Calculated properties

* tetragonal YNi₂Al₂ [I4/mmm, no. 139]: r²SCAN interband imaginary permittivity ε″ at 3 eV 8.4, interband imaginary permittivity ε″ at 5 eV 6.3
* tetragonal CoNi₂PdN [P4/mmm, no. 123]: r²SCAN interband imaginary permittivity ε″ at 0.5 eV 62, interband imaginary permittivity ε″ at 0.75 eV 41, interband imaginary permittivity ε″ at 1 eV 29, interband imaginary permittivity ε″ at 1.25 eV 25, interband imaginary permittivity ε″ at 1.5 eV 26, interband imaginary permittivity ε″ at 2 eV 16